revPBE gives an ultrathin sheet of Sn3Se5S (biaxially strained in plane by +3%) (remark: doubtful) an electron affinity of 5.34 eV. HSE03 predicts that an ultrathin sheet of TiPtSe4 (with the lattice vectors of SnPtSe4) has an electron affinity of 5.24 eV. PBE+D3 predicts that an ultrathin sheet of SnGeSe4 has an electron affinity of 5.56 eV. r2SCAN meta-GGA predicts that an ultrathin sheet of WMoS4 (uniaxial strain εyy = +2%, y in-plane and ⊥ shortest lattice vector) has an electron affinity of 4.35 eV. RPBE gives an ultrathin sheet of W2S3Te (remark: doubtful) an electron affinity of 3.25 eV. HSE06 hybrid DFT gives an ultrathin sheet of GeSSe an electron affinity of 5.67 eV. HSE06@PBE predicts that a sheet of ZrPtS4 (+2% uniaxial strain in its plane, at right angles to a shortest lattice vector) has an electron affinity of 4.93 eV. HSE06@PBE predicts that a sheet of AlSe (-0.75% uniaxial strain along a shortest lattice vector) has an electron affinity of 3.19 eV. r2SCAN meta-GGA gives an ultrathin sheet of ScBiSb2Te6 (remark: doubtful) an electron affinity of 4.58 eV. HSE06@PBE gives an ultrathin sheet of zirconium nitride chloride an electron affinity of 3.96 eV. RPBE predicts that an ultrathin sheet of MoSeTe (remark: doubtful) has an electron affinity of 3.48 eV. HSE06@PBE gives an ultrathin sheet of aluminum monosulfide (with the lattice vectors of AlSe) an electron affinity of 3.24 eV. DFT (PBE) gives an ultrathin sheet of ZrSnS4 an electron affinity of 6.33 eV. DFT (PBE) predicts that an ultrathin sheet of BiAsSe2Te (remark: doubtful) has an electron affinity of 4.96 eV. r2SCAN meta-GGA gives a sheet of SnSeTe (remark: doubtful) an electron affinity of 5.59 eV. HSEsol predicts that an ultrathin sheet of SbScSeTe2 (remark: doubtful) has an electron affinity of 3.55 eV. HSE03 predicts that a sheet of WMoO6 (remark: doubtful) has an electron affinity of 7.05 eV. DFT (PBE) gives an ultrathin sheet of lead selenide (biaxially strained in plane by +1.2%) an electron affinity of 3.19 eV. HSE06 hybrid DFT predicts that a sheet of SnSSe (+1.2% biaxial strain in its plane) (remark: doubtful) has an electron affinity of 4.88 eV. DFT (PBEsol) predicts that an ultrathin sheet of Sb2Ge3O9 (uniaxial strain εyy = +0.5%, y in-plane and ⊥ shortest lattice vector) has an electron affinity of 2.36 eV. DFT (PBEsol) gives an ultrathin sheet of SnZnSe2 (remark: doubtful) an electron affinity of 3.83 eV. r2SCAN meta-GGA gives a sheet of HfSe2 an electron affinity of 4.91 eV. HSE06 hybrid DFT predicts that an ultrathin sheet of InGaSeTe (remark: doubtful) has an electron affinity of 3.29 eV. PW91 gives a sheet of Bi2Br3I3 (+4.8% uniaxial strain in its plane, at right angles to a shortest lattice vector) (remark: doubtful) an electron affinity of 4.24 eV.